Computed values

Cs6Ag3AuI2 [I4mm] was studied in DFT (PBEsol) (remark: doubtful), where its mean clamped-ion dielectric constant equals 5.981 and its zero-frequency electronic refractive index (directional average) equals 2.446.